First-principles data

In experiments on AuSe (β, C2/m), the band gap is 0.7 eV (bulk). gold selenide (AuSe) in I4/m was studied in hybrid DFT (HSE06), where its calculated E$_{gap}$ equals 0.00 eV. naldrettite (Pd$_2$Sb) was studied in DFT (r2SCAN), where its bulk modulus K equals 138 GPa. Fe$_5$Co$_4$ intermetallic in I4/mmm was studied in DFT (r2SCAN), where its bulk modulus K equals 199 GPa. praseodymium indium germanide (Pr$_2$InGe$_2$) in P4/mbm was studied in DFT (r2SCAN), where its R at λ = 450 nm equals 53 %, its R at λ = 550 nm equals 53 %, its R at λ = 633 nm equals 57 % and its R at λ = 650 nm equals 57 %. Mg$_4$PtAg$_2$ intermetallic in R-3m was studied in DFT (r2SCAN), where its width of the hyperbolic region equals 0.00 eV and its avg. Im ε$_{inter}$ for λ from 800 to 2500 nm equals 36. Within DFT (r2SCAN), rubidium silver cadmium fluoride (Rb$_3$AgCd$_2$F$_9$) in P-3m1 is found to have a DOS(E$_F$) of 0.18 per eV per atom. Within DFT (r2SCAN), La$_4$Zn$_3$Ga intermetallic in R-3m is found to have an E$_f$ of -0.41 eV atom⁻¹. FePd$_{12}$In$_3$ intermetallic in P4/mmm was studied in DFT (r2SCAN), where its calculated E$_{gap}$ equals 0.00 eV. Cl2 Cs2 I2 Pd1 in Cmmm was studied in r2SCAN+rVV10, where its mean atomic volume equals 39.6 Å^3/atom. Mg$_9$InGa$_2$ intermetallic in P4/mmm was studied in DFT (r2SCAN), where its wavelength of the reflectance dip equals 520 nm and its reflectivity at the dip equals 78 %. Within r2SCAN+rVV10, potassium lead magnesium chloride (K$_2$PbMgCl$_6$) in P2$_1$/c is found to have a main component V$_{zz}$ of the EFG tensor at K of -0.91 ×10²¹ V/m², an EFG asymmetry parameter η at the K site of 0.38, a magnitude of the K quadrupole coupling constant of 1.33 MHz, a highest K NQR frequency of 0.681 MHz, a main component V$_{zz}$ of the EFG tensor at Pb of -2.31 ×10²¹ V/m² and an EFG asymmetry parameter η at the Pb site of 0.61. Within DFT (r2SCAN), lanthanum iridium boride (La$_2$IrB$_{10}$) in Pbam is found to have a second-order elastic constant C$_{11}$ of 399 GPa, a second-order elastic constant C$_{12}$ of 140 GPa, a second-order elastic constant C$_{13}$ of 53.7 GPa, a second-order elastic constant C$_{22}$ of 398 GPa, a second-order elastic constant C$_{23}$ of 53.1 GPa and a second-order elastic constant C$_{33}$ of 462 GPa. Within DFT (r2SCAN), molybdenum nickel silicide (Mo$_9$NiSi$_6$) in I-42m is found to have a DOS(E$_F$) of 0.52 per eV per atom. Within DFT (r2SCAN), Np1 O6 S1 in P2$_1$/c is found to have an electron effective mass at 8° from the a axis of 28 m_0 and a conduction-band effective mass at 8° from the normal to the (001) plane of 46 m_0. La$_2$Cu$_3$Ga$_5$ intermetallic in Ibam was studied in DFT (r2SCAN), where its real part of the dielectric constant at a wavelength of 633 nm equals -0.73 and its imaginary relative permittivity (2nk) at 633 nm equals 19. Within DFT (r2SCAN), YNi$_2$Sn$_2$ intermetallic in C2/m is found to have a R at λ = 450 nm of 45 %, a R at λ = 550 nm of 42 %, a R at λ = 633 nm of 42 % and a R at λ = 650 nm of 43 %.